First-principles data

monoclinic hafnium oxide (P2₁/c), Si–N complex (Si_Hf–Nᵢ), charge +2, spin 1/2, about C1 symmetry, nucleus: O with 1 Si at 1.64 Å and 2 Hf at 2.08 to 2.15 Å, 2.68 Å from the atom with the most spin by HSE06 hybrid DFT => isotropic ¹⁷O hyperfine coupling a -3.79 MHz, axial ¹⁷O hyperfine coupling b (A∥ = a + 2b) -2.44 MHz, quadrupole coupling eQVzz/h of ¹⁷O -3.31 MHz, field-gradient asymmetry η 0.16, net spin on the atom (in its Voronoi cell) 0.012 electrons, net s spin on the atom (in its PAW sphere) 0.001 electrons
α-cristobalite SiO₂(101) with a single-silanol density of 4.9 nm⁻², band of the torsion of OH bonded to Si (one mode per cell) at the reacting site after the step O-HfCl3* + glycol → O-HfCl2(OCH2CH2OH)* + HCl (earlier: HfCl4 binds at O-H and loses Cl as HCl), 1.6 nm² surface cell by rev-vdW-DF2 (remark: such values missed their lab check in r2SCAN+rVV10; the product may have lower forms) => harmonic wavenumber 836 cm-1